Computed values

ReHg₃Mg₈Te₁₂ (#1) by r2SCAN+rVV10 -> K0 40 GPa
Zr₉C₂N₄ (#165), neutral vacant N site (VN), μ_N at the N-rich limit by r2SCAN -> E_form 3.76 eV
Rh₃Ru₁₂La₄As₄₉ (#148) by r2SCAN -> D_calc 7.55 g/cm³, E_compound − E_competing phases 28 meV/atom, cohesive energy Ec 4.20 eV/atom
Al₄O₁₁As₂ (#2), neutral vacant O site (VO) by r2SCAN -> net magnetic moment of the vacancy supercell relative to the pristine supercell 0.00 μ_B
AlMgLaSiN₄ (#82) by an estimate of Ce³⁺'s light (r2SCAN+U ΔSCF and a learned potential's force constants, scaled to measurement) -> est. Ce(III) 5d-to-4f transition energy in emission 2.43 eV
pyrochlore dysprosium titanate by r2SCAN -> Wulff-shape surface energy Σγ_hkl A_hkl/ΣA_hkl 1.24 J/m2, flatness of the Wulff construction 1, elongation of the equilibrium crystal shape 1, sphericity of the Wulff shape 0.93, 5 nm particle formation energy -3.549 eV/atom
NiCu₁₂Ca₃O₁₆ (#42) by HSE06 -> formation enthalpy -1.10 eV/atom
Sr₂BaSiO₅ (#140), (101) surface by r2SCAN (remark: on (101), next to O and Sr) -> energy barrier for H₂ dissociation from the molecularly adsorbed state (r²SCAN) 0.08 eV, H₂ dissociation TS energy (r2SCAN) -0.09 eV
Al₃SbBr₆ (#173), Be dopant on an Al site (BeAl) by r2SCAN+rVV10, against HSE06's band edges -> defect acceptor level above the valence band edge 1.85 eV, deepest defect level measured from the nearest band edge 1.26 eV, acceptor PL peak energy 0.17 eV, classical capture barrier height in the configuration coordinate diagram 0.01 eV
AlRu₁₁CrGe₁₁ (#143), (0001) surface by r2SCAN -> surface energy σ 1.77 J/m2
Be₂MgF₆ (#5) by HSEsol -> V/N 13.4 Å³/atom
CsLi2Bi (P63/mmc) by r2SCAN+rVV10 -> net spin moment 0.00 μB/atom
Pt₃Ta (#11), (122̄) surface by r2SCAN -> surface energy σ 2.22 J/m2
FeLi₂O₃ (#12) by r2SCAN+U -> largest atomic magnetic moment 3.24 μ_B, magnetic polarization J 0.00 T, energy of the lowest non-ferromagnetic order relative to the ferromagnetic state -59 meV per magnetic atom
Rh₃NaO₆ (#25) by r2SCAN -> D_calc 5.40 g/cm³, E_compound − E_competing phases 100 meV/atom, cohesive energy Ec 4.48 eV/atom, DOS at the Fermi level 0.52 per eV per atom
Sc₂PaCsAs₂Te₂ (#166) by r2SCAN -> formation enthalpy -1.38 eV/atom